Simulation summary

TASK predicts that a regular Ge-Ge bond with added O near the interface of nitrided GeO2 on Ge(001) (1.1 Å into the Ge from interface 2) (remark: one site in one model; a metastable level in HSE06; its rebonding leaves an atom further out short of a bond; the same calculation in HSE06 missed its lab check) has a transition level above valence band of Ge (+2/+1) of 0.15 eV. hybrid DFT (HSE06) gives interstitial H near the interface of pseudomorphic Ge on Si(001) (5.8 Å into the Ge from interface 1, bonded to 2 Ge at charge +1, bonded to 1 Ge at charge -1) (remark: one site in one model; a metastable level; a charge may be bound only by the small cell; this method missed its lab check) a transition level above valence band of Ge (+1/0) of 0.24 eV, a transition level below conduction band of Ge (+1/0) of 0.20 eV, a transition level above valence band of Si (+1/0) of 1.20 eV and a transition level below conduction band of Si (+1/0) of -0.08 eV. DFT (r2SCAN) gives near-interface H interstitial in HfO2/Ge(001) (2.3 Å into the Ge from interface 2, the lower (001) face of Ge against HfO2, bonded to 2 Ge at charge +1, bonded to 1 Ge at charge -1) (remark: one site in one model; one charge is only metastable; its depth differs with its charge; the same calculation in HSE06 missed its lab check) a transition level above valence band of Ge (+1/-1) of -0.40 eV and a transition level above valence band of Ge (0/-1) of -0.99 eV. TASK predicts that near-interface H interstitial in Al2O3/Ge(001) (7.0 Å into the Ge from interface 2, the lower (001) face of Ge against Al2O3, bonded to 2 Ge at charge +1, bonded to 1 Ge at charge -1) (remark: one site in one model; the same calculation in HSE06 missed its lab check) has a transition level above valence band of Ge (+1/-1) of 0.31 eV.